r2SCAN meta-GGA gives Be at the Mo Σ3 (112) symmetric tilt GB with [1-10] tilt axis (bcc) (substitutional at the most compressed Mo site, one solute per 0.73 nm²) (remark: this method missed its lab check) an impurity segregation energy with respect to the substitutional position in bulk Mo (negative = attractive) of 0.12 eV.